Simulation summary

crystal, space group, theory, remark, static dielectric constant
BeCd3Se4, P-43m, GGA-PBEsol, doubtful, 11